* NaTlCdF6 [Imm2], element: F, temperature: 800, vacancies: 0: PET-MAD, by classical dynamics (remark: the mean slope of a curved Arrhenius plot) activation energy of F's diffusion in the perfect crystal, in dynamics under a universal potential 0.65 eV